DFT results

reaction Ru(cod)(CO)3* → Ru(cyclo[CCH2CH2CHCHCH2CH2CH])(CO)3* + H* on Ru(0001), cod: 1,5-cyclooctadiene by harmonic transition-state theory on optB88-vdW//rev-vdW-DF2 (remark: the same calculation in rev-vdW-DF2 missed its lab check on barriers; a ligand is bound by another atom than usual) => log10 of the forward rate constant in s⁻¹ (200 °C) 9.1, log10 of the forward rate constant in s⁻¹ (300 °C) 9.7, log10 of the forward rate constant in s⁻¹ (400 °C) 10.2, log10 of the backward rate constant in s⁻¹ (300 °C, per site at unit coverages) 5.0
*NiCl₂ + *SiI₃ → *NiCl + *SiClI₃ on Si-terminated NiSi₂(111) by harmonic transition-state theory on optB88-vdW//rev-vdW-DF2 (remark: the same calculation in rev-vdW-DF2 missed its lab check on barriers; only an estimate, as no saddle converged) => log10 of the forward rate constant in s⁻¹ (200 °C, per site at unit coverages) 7.8, log10 of the forward rate constant in s⁻¹ (300 °C, per site at unit coverages) 8.7, log10 of the forward rate constant in s⁻¹ (400 °C, per site at unit coverages) 9.3, log10 of the backward rate constant in s⁻¹ (300 °C, per site at unit coverages) 13.1